EuNaP3O9 (P-1)
functional: r2SCAN
occupation n_5d per Eu atom: 0.7
occupied Eu 5d band center relative to the valence band maximum: -8.21 eV
occupation n_4f per Eu atom: 7.0
occupied Eu 4f band center relative to the valence band maximum: -0.06 eV
occupation n_3p per P atom: 0.8
occupied P 3p band center relative to the valence band maximum: -9.51 eV

InZr3S (Cmcm)
functional: r2SCAN
density of electronic states at εF: 0.58 per eV per atom